a t-ZrO₂ (110) slab in vacuum (P42/nmc, 6 cation layers) (orientation given for a 3.6 × 3.6 × 5.2 Å bulk cell, excess oxygen bound as peroxide, 1 O per 26 Å² cell on each surface) was studied in r²SCAN+rVV10 (remark: not checked against measurements; the bare film is only metastable; it may have no barrier to the lower form; only metastable), where its reaction energy per O added to the bare film as a peroxide from O₂ (negative if favourable) equals -0.243 eV and its shift in bulk-based ionization potential from the bare-slab value (averaged over both surfaces) equals 0.00 eV.
a freestanding HfO₂ membrane with (010) faces and 6 cation layers, derived from the antipolar orthorhombic Pbca polymorph (orientation given for a 10.0 × 5.2 × 5.0 Å bulk cell, each surface carrying 2 adsorbed H₂O per 50 Å²) was studied in one-shot HSE06 on r²SCAN+rVV10 orbitals and geometries (remark: the same calculation in r2SCAN+rVV10 missed its lab check; the bare film is only metastable), where its ΔE_ads per H₂O vs. the bare slab (exothermic if negative) equals -2.102 eV.
a substrate-free Hf₀.₅Zr₀.₅O₂ film with a thickness of 8 cation layers, cut parallel to the (101) plane of the polar Pca21 crystal (polarization along c, alternating Hf and Zr planes, biaxially strained by -3%, passivated with 1 OH⁻ (positive face) and 1 H⁺ (negative face) per 35 Å² cell) was studied in HSE06 on r²SCAN+rVV10 geometries (remark: not checked against measurements; the bare film is only metastable), where its H₂O adsorption energy per pair of charges placed on the faces, relative to the clean slab (negative if exothermic) equals -3.338 eV.